Computed values

| compound | symmetry | theory | remark | result |
|---|---|---|---|---|
| BaAgAuSiTe4 | C2 | r2SCAN with spin–orbit coupling | The undoped crystal's own electrons and holes change the coefficient by 10 μV/K or more up to 10¹⁸ per cm³ at 300 K, up to 10¹⁹ at 600 K and up to 10¹⁹ at 900 K, and the second set's often at heavier doping and lower temperature too. Those values hang on the gap, and on giving electrons and holes the same relaxation time. r2SCAN usually makes a gap too narrow. HSE06 gives these bands a gap of 0.44 eV | undoped thermopower at 300 K with ∇T along the direction of best electrical conduction 75 μV K⁻¹; undoped thermopower at 600 K with ∇T along the direction of best electrical conduction 125 μV K⁻¹; undoped thermopower at 900 K with ∇T along the direction of best electrical conduction 116 μV K⁻¹; thermoelectric power of the undoped crystal along its second-best conducting axis at 300 K -106 μV K⁻¹; thermoelectric power of the undoped crystal along its second-best conducting axis at 600 K -60 μV K⁻¹; thermoelectric power of the undoped crystal along its second-best conducting axis at 900 K -45 μV K⁻¹ |
| InSnSbSe | R3m | HSE06 with spin–orbit coupling | - | a-axis Seebeck coefficient α<sub>a</sub> (undoped, T = 300 K) 31 μV K⁻¹; a-axis Seebeck coefficient α<sub>a</sub> (undoped, T = 600 K) 29 μV K⁻¹; a-axis Seebeck coefficient α<sub>a</sub> (undoped, T = 900 K) 24 μV K⁻¹; thermoelectric power of the undoped crystal parallel to the c axis at 300 K -16 μV K⁻¹; thermoelectric power of the undoped crystal parallel to the c axis at 600 K -31 μV K⁻¹; thermoelectric power of the undoped crystal parallel to the c axis at 900 K -38 μV K⁻¹ |